Calculated properties

low-density amorphous InGaZnO4 (5.53 g/cm³), O atom (bonded to 2 In and 1 Ga at 1.85 to 2.35 Å), defect-free quenched configuration #5 | r2SCAN (remark: such values missed their lab check; a learned potential made the glass) | ¹⁷O quadrupole coupling C_Q (eQV_zz/h) 6.02 MHz | EFG asymmetry parameter η 0.54
amorphous indium gallium zinc oxide with an atomic ratio of In:Ga:Zn = 1:1:2, O atom (bonded to 3 In; to 4 In without the defect; 3.79 Å from the defect) at an O vacancy (charge +2; the missing O was bonded to 2 In and 2 Zn; nearest metals Zn at 2.0 Å, In at 2.4 Å, In at 2.4 Å, Zn at 3.0 Å and Ga at 3.4 Å) | LAK on r2SCAN geometries (remark: such values missed their lab check; a learned potential made the glass; includes a lasting rearrangement of the glass) | ¹⁷O quadrupole coupling C_Q (eQV_zz/h) 4.24 MHz
indium zinc oxide (amorphous, 1 In per 1 Zn), O atom (bonded to 2 In and 2 Zn; 2.69 Å from the defect) at an O vacancy (charge 0; the missing O was bonded to 4 In; nearest metals In at 1.7 Å, In at 2.2 Å, In at 2.3 Å, In at 2.6 Å and Zn at 3.1 Å) | r2SCAN (remark: such values missed their lab check; a learned potential made the glass; includes a lasting rearrangement of the glass; the sign means little, as η is near 1) | ¹⁷O quadrupole coupling C_Q (eQV_zz/h) -2.58 MHz | EFG asymmetry parameter η 1
In2O3 in the amorphous phase, O atom (of a hydroxyl; neighbours In at 2.23 Å (which has 6 O), In at 2.28 Å (6 O), In at 2.38 Å (6 O), In at 2.58 Å (6 O); H at 0.970 Å; 0.97 Å from the defect) at interstitial H (charge +1; as a hydroxyl; nearest metals In at 2.5 Å, In at 2.5 Å, In at 2.6 Å, In at 2.7 Å and In at 2.8 Å) | HSE06 on r2SCAN geometries (remark: such values missed their lab check; a learned potential made the glass) | ¹⁷O quadrupole coupling C_Q (eQV_zz/h) -4.75 MHz | EFG asymmetry parameter η 0.09